Simulation summary

tetragonal Ni₂CuIn in #123 by PBEsol+SOC => near-Fermi-level density of states (DOS, window half-width ≈ 0.2 eV) 0.343 states/eV per atom
tetragonal Na₂HCl in #123 by PET-OMAD-S (machine-learned potential) (remark: without LO-TO splitting) => ω_max(Γ) 444 cm-1
rhombohedral ScSiS₃ in #148 by rev-vdW-DF2 => cell volume per atom 21.1 A^3/atom
tetragonal WGe₂ in #139, (110) plane strained biaxially by +2.4%, remaining dimensions unchanged by r2SCAN meta-GGA => near-Fermi-level density of states (DOS, window half-width ≈ 0.2 eV) 0.258 states/eV per atom, average Fermi velocity 4.507 10⁵ m/s, E(ε) − E(0) 24.96 meV/atom, mean in-plane stress (negative in compression) 10.26 GPa
orthorhombic LaZnAg₃Si₂ in #38 by SevenNet-l3i5 (machine-learned potential) => lowest zone-center optical phonon frequency (negative if imaginary) 61.27 cm-1
Co2Pt3Ni2 in R3m by EAM (force field) => bulk modulus B_0 201 GPa
tetragonal Ti₃Pt₄Bi₄ in #121, ε_biax = -2% in the (100) plane by r2SCAN meta-GGA => calculated bandgap energy 0.45 eV
orthorhombic CoPt₆Pd₅ in #65 by PBEsol+DMFT => largest long-lived d-shell local moment in the paramagnetic state 1.735 Bohr magnetons, largest equal-time local magnetic moment of any d shell 1.962 Bohr magnetons